DFT results

Calculations on B20 RhSn with phonons alone in PBEsol, at 300 K yield an electron mean free path λ (300 K) of 12.3 nm.
Calculations on LiGaH₄ (lithium tetrahydridogallate) (space group I4₁/a) with r2SCAN yield a magnetic moment per atom of 0.00 μB per atom.
With HSE06, we obtain for As1 Cs1 S2 (space group C2/m) a calculated minimum direct energy gap of 2.11 eV, a crystal density of 3.27 g/cm³ and a decomposition energy (negative if stable) of 16 meV/atom.
With r2SCAN+D4, we obtain for Al1 Au1 S2 (space group Ibam) an enthalpy of formation of -0.82 eV atom⁻¹.
Calculations on Bi1 Br1 I2 (space group Pnma) with r2SCAN+D4 yield an enthalpy of formation of -0.59 eV atom⁻¹.
With PBEsol, we obtain for Ir2 K1 P2 (space group I4/mmm) a magnetic moment per atom of 0.00 μB per atom.
Calculations on Y4SbTe3 (space group Pm-3m) with r2SCAN yield a flat-surface solar absorptance of 52 %, a −ε′/ε″ (800 nm) of 1.03, a reflectance R at λ = 800 nm of 53 %, a luminous transmittance in daylight (10 nm film) of 66 %, a polarization contrast in reflectance at 800 nm of 0 points and a principal plasma energy ratio ħω_p,mid/ħω_p,max of 1.
Calculations on Pb1 Se2 Ti1 (space group R3̄m) with r2SCAN yield an enthalpy of formation of -1.00 eV atom⁻¹.
With r2SCAN, we obtain for Au1 Ba6 In1 N2 (space group Amm2) a signed spin polarisation of the current (majority +, minority −) of 0.0 %, a lowest Drude plasma frequency in any crystal direction of 1.29 eV, a maximum plasma frequency over all directions of 2.52 eV, a resistivity–mean free path product of 40.6 10⁻¹⁶ Ω m², a product of bulk resistivity and mean free path along the most favourable axis of 23.8 10⁻¹⁶ Ω m² and a resistivity scaling figure of merit ρ_0 × λ (worst axis) of 70.0 10⁻¹⁶ Ω m².
Calculations on KN₃ (potassium azide) (space group C2/m) with r2SCAN yield a crystal density of 1.66 g/cm³ and an E_coh of 3.97 eV atom⁻¹. In experiments on KN3 (I4/mcm), the density is 2.045 g/cm³.
Calculations on Zr5Ge3B (space group P63/mcm) with r2SCAN yield a crystal density of 7.01 g/cm³, a decomposition energy (negative if stable) of 20 meV/atom, an E_coh of 6.05 eV atom⁻¹ and a density of states at the Fermi energy of 0.54 per eV per atom.
With r2SCAN, we obtain for Al1 Be2 Ge1 Ti2 (space group P6̄m2) a volume per atom of 13.2 Å^3/atom.